{"compound": "a free-standing (10-10) film of 4 cation layers cut from hexagonal (P-3m1) La2O3", "system": "indexed on a 3.9 × 3.9 × 6.1 Å cell, 2×1 cell, with 2 HF taken up on each face per 48 Å² cell", "method": "LDA on r²SCAN+rVV10 geometries", "remark": "not checked against measurements", "surface energy (mean of both faces, relative to the crystal and free HF at 0 K) [J/m²]": -0.46, "energy relative to the bulk hexagonal (P-3m1) phase and free HF at 0 K [meV per cation]": -172.5}
{"compound": "a-Al2O3 with 7.2 F atoms/nm²", "system": "etch step HF(g) → F (on 1 Al) + H (on 1 O), with the surface's O-Al and O-Al parted (HF splitting its H-F bond, starting over Al and O), 1.11 nm² cell", "method": "r²SCAN+rVV10", "remark": "one patch of a glass that a learned potential made; the surface is metastable, as it has a lower form", "calculated gap of the thin slab with its surface states (before the step) [eV]": 4.48, "calculated gap of the thin slab with its surface states (at the transition state) [eV]": 4.50, "calculated gap of the thin slab with its surface states (with the products adsorbed) [eV]": 4.62}
{"compound": "aqueous-phase Si–Si bond scission in the Si(SiH3)3-SiH3 cluster model of Si through acid hydrolysis by H3O⁺", "system": "3 further explicit waters, etchant at 1 mol/L, dissociative path", "method": "r²SCAN-D4/SMD//B3LYP-D4", "remark": "this method missed its lab check; probably too high, as the hydronium must stay beside the bond", "Gibbs energy of the reactant complex relative to the separated reactants (25 °C) [kJ/mol]": 36.8, "Gibbs energy of the first transition state relative to the separated reactants (Si-Si breaks and 2 H transfers, 25 °C) [kJ/mol]": 202.2, "Gibbs energy of the intermediate relative to the separated reactants (with the bond broken and nothing in its place, 25 °C) [kJ/mol]": 180.7, "Gibbs energy of the second transition state relative to the separated reactants (Si-O forms and H transfer, 25 °C) [kJ/mol]": 190.6, "Gibbs energy of the product complex relative to the separated reactants (25 °C) [kJ/mol]": 14.3}
{"compound": "alpha-As2Te3", "system": "Ni_i center", "method": "DD-RSH-CAM", "remark": "a lower state may be missing; a further charge may be stable; a charge may not be stable; this method missed its lab check", "highest stable charge [e]": 2}
{"compound": "(0001) face of ruthenium with 25% of its hcp hollows filled by oxygen in a 2×2 superstructure", "system": "Si atom (bonded to 3 O and C) of intact adsorbed (3-aminopropyl)triethoxysilane, coverage 0.57 per nm²", "method": "r²SCAN ΔSCF on r²SCAN+rVV10 geometries", "remark": "its lab check passed, but had no case like this", "core-level Si 2p3/2 binding energy (from the Fermi level, calibrated to one measured line) [eV]": 102.40}
{"compound": "GaN, layered hexagonal, buckling suppressed by constraint, cation-site dopants Mg (16.7%) and Zr (16.7%)", "system": "clamped to the wurtzite phase's (0001) plane at 0% biaxial strain, one quasi-random Ga32Mg8Zr8N48 cell", "method": "HSE06 on r²SCAN+rVV10 geometries", "remark": "this method missed its lab check", "calculated band gap (counting any defect levels) [eV]": 2.51}
{"compound": "(2×2) adatom and rest-atom reconstruction of bare Si(111)", "system": "Zr atom (in Cl3Zr; bonded to 3 Cl, and to 2 Si of the surface) of reacted ZrCl4 (split into Cl3Zr (on Si) and Cl (on Si)), coverage 0.65 per nm²", "method": "r²SCAN on r²SCAN+rVV10 geometries", "remark": "the real surface's full reconstruction is left out; other products may be lower; less sure, as electrons probably drifted into a level that the hole pulls down", "Bader charge of Zr (with the core hole, counting its charge) [e]": 1.79, "adsorbate's gain of Bader electrons with the core hole (which overstates the charge transfer)": 0.82}
{"compound": "β-phase Si3N4 (0001) surface with areal densities of 6.0 NH2/nm² and 6.0 NH/nm²", "system": "band of the symmetric N-H stretch of weakly hydrogen-bonded NH2 bonded to Hf and Si (2 modes per cell) at the reacting site after the step N-H* + N-Hf(NH2)3* → (N)2Hf(NH2)2* + NH3 (earlier: HfCl4 binds at N-H and loses Cl as HCl, then NH3 replaces the grafted group's Cl with NH2, releasing HCl (three times)), 1.5 nm² cell", "method": "r²SCAN+rVV10", "remark": "the product may have lower forms", "mean length of the stretching bonds [Å]": 1.018, "Cartesian force constant between the bond's two atoms (along the bond) [eV/Å²]": 39.4, "hydrogen-bond length from H to N [Å]": 2.27}
{"compound": "amorphous ternary oxide containing indium and zinc in a mole ratio of 5 to 1", "system": "In atom (bonded to 5 O; 3.89 Å from the defect) at an O vacancy (charge +2; the missing O was bonded to 2 In and 1 Zn; nearest metals Zn at 2.3 Å, In at 2.3 Å, In at 2.5 Å, Zn at 3.0 Å and Zn at 3.1 Å)", "method": "DFT (r2SCAN)", "remark": "not checked against measurements; a learned potential made the glass; without the cell's charged background, about 0.2 eV higher per unit of positive charge; with the core hole its sign may differ", "initial-state In 1s binding-energy shift (relative to its element's mean in the defect-free film) [eV]": 0.67, "initial-state In 1s binding-energy shift (relative to the same atom without the defect) [eV]": 0.44}
{"compound": "clean AlSb(110) surface", "system": "reaction GaCl3(g) → GaCl2* + Cl* (dissociative adsorption; GaCl2 goes to the Sb atom and Cl to the Al atom) at two bonded surface atoms (bare Al and bare Sb), 1.61 nm² cell", "method": "ωB97M-V//r²SCAN+rVV10", "remark": "not checked against measurements; other bonds change too", "reaction energy (from the separated reactants to the product) [eV]": -2.15}
{"compound": "Al-terminated Al3Ta(110) with one Ta atom 1.3 Å below the surface replaced by Pd", "method": "rev-vdW-DF2", "height of Pd above the clean surface's top atoms [Å]": -1.41, "displacement of Pd from the lattice site [Å]": 0.15, "distance from Pd to the nearest Al [Å]": 2.52, "Bader charge of Pd [e]": -1.62, "largest displacement of a host atom [Å]": 0.16}
{"compound": "Mg substituting for Sc at the Σ5 (310)[001] symmetric tilt grain boundary in L12 Al3Sc", "system": "substituting on the most compressed Sc site, one solute atom per 1.06 nm²", "method": "DFT (r2SCAN)", "remark": "not checked against measurements", "segregation energy from a substitutional site in bulk Al3Sc (negative if bound) [eV]": -0.12}